formula  case  theory  remark  result
NiSi thermal ALD on Ni/Si-terminated NiSi(111) using sequential pulses of NiCl₂(TMEDA), SiHCl₃ and H₂  doses: 10 Pa for 2 s then 100 Pa for 10 s then 100 Pa for 10 s, with 5 s purges, tmeda: tetramethylethylenediamine  a mean-field microkinetic model on optB88-vdW//rev-vdW-DF2 (worse than guessing on published processes)  this model missed its lab check; growth from the precursor alone may be false; the model has no sink for the precursor's carbon, so any that stays limits growth; some by-products' volatility is assumed; no growth of NiSi; that may be false, as this functional puts deposition too far uphill; not yet steady  net areal density of Ni atoms added per cycle at 100 °C 0.012 atoms/nm²; net areal density of Si atoms added per cycle at 100 °C 0.00 atoms/nm²
Ni₂Si growth by thermal ALD from alternating pulses of NiCl₂ (first) and SiH₂I₂ (second) on a δ-Ni₂Si(100) substrate with Ni termination (cell axes b < a < c)  doses: 10 Pa for 2 s then 100 Pa for 10 s, with 5 s purges  a mean-field microkinetic model on optB88-vdW//rev-vdW-DF2 (worse than guessing on published processes)  this model missed its lab check; growth from the precursor alone may be false; some by-products' volatility is assumed; saturation is unsure, as dense layers rebuild the surface; unlimited, CVD-like growth from an endless supply of gas, off the film's composition, with solid NiCl2 favoured; the amount may depend on the film's assumed reach  net areal density of Ni atoms added per cycle at 200 °C 30 atoms/nm²; net areal density of Si atoms added per cycle at 200 °C 60 atoms/nm²; net areal density of Ni atoms added per cycle at 300 °C 46 atoms/nm²; net areal density of Si atoms added per cycle at 300 °C 92 atoms/nm²
thermal ALD of NiSi2 on Si-terminated NiSi2(111) from NiCp2, then SiCl4, then H2  doses: 10 Pa for 2 s then 100 Pa for 10 s then 100 Pa for 10 s, with 5 s purges  a mean-field microkinetic model on optB88-vdW//rev-vdW-DF2 (worse than guessing on published processes)  this model missed its lab check; growth from the precursor alone may be false; the model has no sink for the precursor's carbon, so any that stays limits growth; saturation is unsure, as dense layers rebuild the surface; no growth of NiSi2; that may be false, as this functional puts deposition too far uphill  net areal density of Ni atoms added per cycle at 100 °C 0.00 atoms/nm²; net areal density of Si atoms added per cycle at 100 °C 0.00 atoms/nm²